BaSrCd2Cr4O16 (P-4m2) / PBEsol+U (remark: doubtful: it includes the strain energy of another functional's geometry) / ΔE_mix vs. I-4m2 SrCdCr2O8 and I-4m2 BaCdCr2O8: 3.145 meV atom⁻¹